Simulation summary

compound	space group	case	method	remark	result
Mg2ZnO3	Cmc21, #36	-	DFT-PBEsol	-	volume 12 Å³ per atom
TaPt2S3Se3	P3m1, #156	-	optB88-vdW	-	density of states within about 0.4 eV of the Fermi level 0.252 states/eV per atom
BeCu2GeSe4	Amm2, #38	-	DFT-r2SCAN	-	density of states within about 0.4 eV of the Fermi level 0.247 states/eV per atom
SrMgRh2Ge2	P4mm	neutral Rh-on-Mg antisite, 24-atom cell, from the pure elements	DFT-r2SCAN	-	formation energy 0.7 eV
RbKGeF6	P3m1, #156	-	WC	doubtful	hole mass (harmonic mean over directions) 7.664 m_e
LaRuSi2	P21/m, #11	substitutional Pd on the Ru site (PdRu), 1 in 8	r2SCAN+SOC	doubtful: it includes the strain energy of another functional's geometry	substitution energy 0.0 eV
Sr4PbSe5	I4/m	(100) surface, 4.9 Å film	DFT-HSE06	-	electron affinity 2.9 eV
BaAu11Zn	C2/m	In substituting for Au (next to 8 Au and 2 Zn), 4.55% In	DFT-PBEsol	-	density of states within about 0.4 eV of the Fermi level 0.285 states/eV per atom
scheelite-type CaMoO4	-	substitutional W on the Ca site (WCa), 1 in 4	optPBE-vdW	-	substitution energy 7.8 eV
Cu5In (10-10)	P-62m, #189	4.0 Å film	HISS	doubtful: it includes the strain energy of another functional's geometry	surface energy 1.4 J/m²
Nb3Ru5B2	P4/mbm, #127	-	DFT-r2SCAN	-	lattice constant a 9.408 Å; lattice constant c 2.998 Å
Li2TaO3	C2/m	(010) surface, 13.2 Å film	WC	-	ionization potential 3.5 eV
V2NiCu (110)	P4/mmm, #123	5.3 Å film	r2SCAN+rVV10	-	work function 4.3 eV
Ti4IrCu (110)	P4/mmm, #123	4.2 Å film	DFT-PBEsol	-	work function 4.1 eV
Co2Ga2Ge (10-10)	P-3m1, #164	3.4 Å film	DFT-r2SCAN	-	mean distance to the nearest neighbour 2.337 Å; distance between the film's outermost nuclei 2.402 Å; shortest distance between two atoms 2.310 Å
La2Zn6Ge3	P-62m, #189	substitutional Al on the Zn site (AlZn) (7-fold site), 1 in 18	DFT (LDA)	-	density of states within about 0.4 eV of the Fermi level 0.220 states/eV per atom
Co7Pd4Ni3	P3m1, #156	-	DFT-HSE06	-	formation energy -0.1 eV per atom
Mn3FePt2Ni6	Pmm2, #25	neutral Mn antisite on the Pt site (MnPt) (next to 1 Fe, 3 Mn and 8 Ni), 24-atom cell, from the pure elements	PET-OMat-S (machine-learned potential)	-	formation energy 0.8 eV
Hf4SiP	P4/mcc	Zr substituting for Hf, 1 in 16	DFT-HSE06	-	density of states within about 0.4 eV of the Fermi level 0.288 states/eV per atom
Ca2CuFeO3Se (100)	P4/nmm, #129	7.6 Å film	DFT-PBEsol	-	density of states within about 0.2 eV of the Fermi level 0.274 states/eV per atom; spin polarisation near the Fermi level -57.27 %; largest spin moment on one atom 3.473 μB
Sc4Ni5Zn (110)	P4/mmm, #123	4.4 Å film	HSEsol	-	calculated band gap 0.0 eV
Sc9SbGe6	P-6, #174	close pair	DFT-r2SCAN	-	density of states within about 0.4 eV of the Fermi level 0.633 states/eV per atom; interaction energy of the pair (negative for attraction) 0.428 eV
VSn3Se8	P-3m1, #164	-	HSE06+D3(BJ)	-	calculated band gap 0.0 eV
Ca3CuIn3Si2 (10-10)	P-62m, #189	18.7 Å film	DFT (LDA)	-	work function 3.3 eV